MgO (Fm-3m), B on Mg's site next to Sc on Mg's site, charge 0 | DFT (r2SCAN) (remark: such values missed their lab check) | initial-state O 1s BE shift vs. pristine bulk (one atom, 1.8 Å from defect center) -0.62 eV | initial-state O 1s BE shift vs. pristine bulk (one atom, 2.0 Å from defect center) -0.73 eV | initial-state O 1s BE shift vs. pristine bulk (one atom, 2.3 Å from defect center) 1.26 eV | initial-state O 1s BE shift vs. pristine bulk (one atom, 2.4 Å from defect center) 0.53 eV | initial-state O 1s BE shift vs. pristine bulk (one atom, 2.6 Å from defect center) 1.12 eV | initial-state O 1s BE shift vs. pristine bulk (one atom, 2.9 Å from defect center) -0.86 eV
zinc blende gallium(III) arsenide (F-43m, no. 216), Ga vacancy next to Ga-site Zn (VGa–ZnGa), spin magnetic moments of 0 and 1 μB in charge states -2 and -3, respectively | hybrid DFT (HSE06) (remark: the same atoms are lower as another defect; the spin is unsure; a lower electronic state was found; the pair isn't bound at some charges; such energies were too low in their lab check) | vertical photoionization energy for electron emission from charge state -3 0.87 eV | vertical emission energy for radiative hole capture at charge state -3 0.48 eV
wurtzite beryllia (P63mc, no. 186), interstitial Ag atom (Ag_{i}) | DFT (r2SCAN) (remark: the spin is unsure; a lower state may be missing; the guest may have taken a host atom's site) | unpaired-spin count for q = 0 1 | unpaired-spin count for q = -1 0.0 | Ag site-projected magnetic moment inside the PAW augmentation sphere, defect charge 0 0.18 μB
amorphous In-Ga-Zn oxide (In:Ga:Zn = 2:1:2), O atom (bonded to 1 Ga and 3 Zn; 3.43 Å from the defect) at an O vacancy (charge +2; the missing O was bonded to 1 In, 1 Ga and 2 Zn; nearest metals Ga at 2.1 Å, Zn at 2.4 Å, In at 2.6 Å, Zn at 2.8 Å and In at 3.1 Å) | HSE06 on r2SCAN geometries (remark: such values missed their lab check; a learned potential made the glass; includes a lasting rearrangement of the glass) | electric quadrupole coupling constant C_Q of the O-17 nucleus 1.72 MHz
Ga2O3 in the amorphous phase, O vacancy holding one H (charge 0; as H on metal; the missing O was bonded to 3 Ga; nearest metals Ga at 1.5 Å, Ga at 2.0 Å, Ga at 3.0 Å, Ga at 3.2 Å and Ga at 3.3 Å) | hybrid DFT (HSE06) (remark: not checked against measurements; a learned potential made the glass) | relative energy E_rel (zero at the mean of the two neighboring charge states, positive for a never-stable form) 1.11 eV
amorphous indium gallium zinc oxide with an atomic ratio of In:Ga:Zn = 2:3:1, In atom (bonded to 5 O; 2.75 Å from the defect) at interstitial H (charge -1; as a hydroxyl; nearest metals Ga at 2.3 Å, Ga at 2.4 Å, In at 2.7 Å, In at 2.8 Å and In at 3.0 Å) | DFT (r2SCAN) (remark: not checked against measurements; a learned potential made the glass; metals trap two of the electrons, and in HSE06 such forms are almost never as stable as charge +1; includes a lasting rearrangement of the glass; without the cell's charged background, about 0.2 eV higher per unit of positive charge; with the core hole its sign may differ) | initial-state indium 1s core-electron binding energy minus its mean value in the film without defects -0.06 eV | defect-induced initial-state shift in the In 1s binding energy of the same atom -0.05 eV
calcium fluoride (CaF2) (Fm-3m, no. 225), Ca vacancy next to Ca-site Mg (VCa–MgCa), in the lowest-lying minimum on its diffusion path | DD-r2SCAN (remark: not checked against measurements) | relaxation volume (charge state -2, electron reservoir at the VBM) 9.2 Å^3 | relaxation volume for q = -2, EF at the CBM -13.6 Å^3
SiH3Cl* → SiH2Cl* + H* on Si-terminated tetragonal WSi2(112) with 14.5 preadsorbed Si atoms/nm², surface cell area 1.24 nm² | harmonic transition-state theory on optB88-vdW//rev-vdW-DF2 (remark: the same calculation in rev-vdW-DF2 missed its lab check on clean surfaces' barriers; the surface itself rearranges; the layer rearranges into a lower form than its reference; the search may have missed a lower arrangement of the layer) | log10 of the reactive sticking coefficient at 300 °C -1.0
protonolysis reaction HfF4(g) + CH3SH(g) → Hf(CH3S)F3(g) + HF(g) | collision-limit rate theory on PW6B95-D3(BJ)//ωB97X-D3(BJ) (remark: the same calculation in ωB97M-V missed its lab check on rates; no saddle was found, and the real rate may be far lower) | log10 of an upper limit on the rate constant (cm³ molecule⁻¹ s⁻¹) at 100 °C in the high-pressure limit -22.4 | log10 of an upper limit on the rate constant (cm³ molecule⁻¹ s⁻¹) at 200 °C in the high-pressure limit -19.7 | log10 of an upper limit on the rate constant (cm³ molecule⁻¹ s⁻¹) at 300 °C in the high-pressure limit -17.9 | log10 of an upper limit on the rate constant (cm³ molecule⁻¹ s⁻¹) at 400 °C in the high-pressure limit -16.6
SiH3Cl adsorbed at 1.3 iPr-amd nm⁻² precoverage on the Si-terminated CoSi2(111) surface, 1.49 nm² cell, iPr-amd: N,N'-diisopropylacetamidinate | optB88-vdW//rev-vdW-DF2 (remark: the same calculation in rev-vdW-DF2 missed its lab check on clean surfaces) | adsorption energy E_ads (negative = bound) -0.49 eV
MgF2(110), reaction Mg(OiPr)* + F* → Mg vacancy + MgF(OiPr)(g) at a top Mg atom (originally bonded to 5 F), 1.58 nm² cell | ωB97M-V//r2SCAN+rVV10 (remark: not checked against measurements) | desorption energy (E_des) of the etch product 6.31 eV
intermediate of the proton-transfer (protolysis) reaction Ta(OH)2I3 + H2O → Ta(OH)3I2 + HI in the gas phase, spin multiplicity 1, reacting bonds limited to the existing H-O and the new Ta-O | ωB97M-V//ωB97X-D3(BJ) (remark: not checked against measurements) | 298 K enthalpy referenced to the isolated reactants -20.7 kJ/mol